Calculated properties

| Compound | Space group | System | Method | Remark | Result |
|---|---|---|---|---|---|
| CCHOH(ads) on Ru(0001) | - | - | rev-vdW-DF2 | - | net Bader charge on the adsorbate -0.43 e; work function change on adsorption (one adsorbate per 1.02 nm²) -0.10 eV; highest harmonic wavenumber of the adsorbate 3398 cm-1 |
| interstitial O in amorphous In-Ga-Zn oxide (In:Ga:Zn = 1:3:2) | - | at a site where it rests at charge 0 as a peroxide ion, with O bonded to Ga at 1.89 Å, In at 2.13 Å, and O bonded to Ga at 1.93 Å, In at 2.55 Å | HSE06 (relaxed in HSE06) | a learned potential made the glass; not checked against measurements, and a related check on crystals missed; one site in one model | transition level below conduction band (0/-1) 0.72 eV; transition level below conduction band (-1/-2) 1.75 eV; transition level above valence band (0/-2) 1.55 eV; transition level above valence band (0/-1) 2.07 eV; transition level above valence band (-1/-2) 1.04 eV |
| interfacial Ag in the Ru(0001)/β-Si3N4(0001) coincidence-lattice supercell | - | one solute atom per 1.58 nm², matched at 25:3 surface cells, rotated by 30°, Si3N4 strained by 2.6% and 2.6% | RPBE | the same calculation in r2SCAN missed its lab check; an idealized interface, with no sites tried inside the Si3N4 | Rice-Wang change in the work of separation per solute atom (negative if embrittling) (solute on the Ru fracture surface) -0.65 eV |
| amorphous SiO2 with 4.1 OH per nm² | - | reaction O-[C5H13O2Si]* + HfI4 → O-HfI3* + [C5H13O2Si]I at a full inhibitor layer of trimethoxy(propyl)silane (bound by Si(nPr)(OMe)3 + H* → SiC5H13O2* + CH4O; 2.8 per nm²), less one molecule per cell,, 1.45 nm² cell, gas at 10 Pa | transition-state theory on optB88-vdW//r2SCAN+rVV10 | not checked against measurements; one patch of a glass that a learned potential made; the slab has a lower form; with estimated vibrations | log10 of the rate constant of the reaction from the adsorbed state in s⁻¹ (250 °C) -7.2 |
| the bcc Mo(110) / 28.3 O atoms per nm² / bcc W(110) junction | - | listed from the bottom up, strained by up to 0.3%, close-packed rows parallel | DFT-PBEsol | the same calculation in r2SCAN missed its lab check; an idealized interface; the parted faces rebuild | work of separation (at the weakest cut) 0.68 J/m² |
| gaseous (CF3CO)2O | - | name: trifluoroacetic anhydride | PBE0-D3(BJ)//ωB97X-D3(BJ) | this method's mean absolute error is over its lab check's limit | adiabatic electron affinity 1.30 eV |
| SiH* → H* + Si* on Si-terminated IrSi(011) (b < a < c setting) | - | - | harmonic transition-state theory on r2SCAN+rVV10//rev-vdW-DF2 | the same calculation in rev-vdW-DF2 missed its lab check on barriers; no saddle, as the path falls straight to the products | log10 of the forward rate constant in s⁻¹ (200 °C) 9.0; log10 of the forward rate constant in s⁻¹ (300 °C) 9.6; log10 of the forward rate constant in s⁻¹ (400 °C) 10.1; log10 of the backward rate constant in s⁻¹ (300 °C, per site at unit coverages) 7.8 |
| wurtzite GaN | P63mc | vacancy of N, charge 0, spin 1/2, about Cs symmetry, nucleus: Ga with 4 N at 1.94 to 1.95 Å, 5.57 Å from the atom with the most spin, mean of 4 alike | r2SCAN on HSE06 geometries | the sign means little, as η is near 1 | quadrupole coupling eQVzz/h of ⁶⁹Ga -2.03 MHz |
| fluorine-passivated β-Ga2O3(010) with 11.6 fluorine atoms per nm² | - | reaction Ga(CH3COO)* + F* + CH3COOH(g) → Ga(CH3COO)2* + HF(g) at a top Ga atom (originally bonded to 3 F and 2 O), 1.37 nm² cell | HSE06-D3(BJ)//r2SCAN+rVV10 | not checked against measurements; a state may be metastable; the surface is metastable, as it has a lower form | reaction energy of the ligand's uptake -0.68 eV |
| a-MoO3 surface (4.1 OH nm⁻²) representing the native oxide of molybdenum | - | MoOCl4 adsorbed, 1.46 nm² cell, gas at 10 Pa | transition-state theory on ωB97M-V//r2SCAN+rVV10 | not checked against measurements; one patch of a glass that a learned potential made | log10 of the equilibrium fractional coverage by the intact molecule, ignoring reactions (250 °C) -5.6 |
| cleavage of fluorine from surface-bound SiFI2, with SiI2 and F both staying adsorbed, on C54-TiSi2(111) terminated by silicon | - | - | rev-vdW-DF2 | this method missed its lab check | activation barrier from the adsorbed reactant 0.53 eV |
| a single Ir adatom on Ir(110)-(1×2), with missing rows | - | - | DFT-PBEsol | the same calculation in r2SCAN+rVV10 missed its lab check on barriers | hopping diffusion barrier in the easiest direction 1.337 eV; hopping diffusion barrier in the second easiest direction 1.606 eV |
| amorphous Ga-Zn oxide (Ga:Zn = 1:5) | - | Ga atom (neighbours O at 1.83, 1.83 and 1.87 Å; nearest metal Zn at 2.80 Å; 1.69 Å from the defect) with the most spin in its sphere at an O vacancy (charge +1; the missing O was bonded to 1 Ga and 3 Zn; nearest metals Ga at 1.7 Å, Zn at 1.8 Å, Zn at 2.8 Å, Zn at 2.8 Å and Zn at 3.1 Å) | LAK on r2SCAN geometries | a learned potential made the glass; this form is never the stable one in HSE06 | net s spin on the atom (in its PAW sphere) 0.074 electrons; net p spin on the atom (in its PAW sphere) 0.096 electrons; net d spin on the atom (in its PAW sphere) 0.012 electrons |
| polar Pca2₁ Hf0.5Zr0.5O2 with cation-site Ga and anion-site F fractions of 6.25% and 3.12% respectively | - | stress-free, one quasi-random Hf15Zr15Ga2O62F2 cell, uniform polarization reversal with the polar and spacer layers swapping roles | DFT-r2SCAN | the same calculation in r2SCAN+rVV10 missed its lab check; another path to the same state is lower; real films switch at far lower fields | intrinsic coercive field from the path's steepest slope (forward) 12.3 MV/cm; intrinsic coercive field from the path's steepest slope (backward) 7.1 MV/cm |
| polar orthorhombic (Pca21) HfO2 with Yb on 12.5% of the cation sites and compensating vacancies on 3.12% of the O sites | - | stress-free, one quasi-random Hf28Yb4O62 cell, single domain, axis 1 the long one and 3 along the polarization as counted from fluorite | DFT-PBEsol | not checked against measurements | piezoelectric constant d33 -1.0 pm/V; piezoelectric constant d31 3.1 pm/V; piezoelectric constant d32 -3.5 pm/V; piezoelectric constant d15 5.2 pm/V; piezoelectric constant d24 9.5 pm/V; piezoelectric constant d33,f of a clamped film (along c) -1.26 pm/V |
| aqueous conversion of [Sc(H2PO4)(H2O)5]²⁺ (octahedral, singlet, ligand bound by 1 phosphoryl O, protonated at phosphoryl O ×2) to [Sc(H2PO4)(H2O)6]²⁺ (capped trigonal prismatic, singlet, ligand bound by 1 phosphoryl O, protonated at phosphoryl O ×2) | - | balanced by liquid water; ligand, in any protonation state: phosphate | LC-ωPBE-D3(BJ)/SMD//B3LYP-D4 with no outer waters | not checked against measurements | standard Gibbs energy change at 25 °C 17.1 kJ/mol |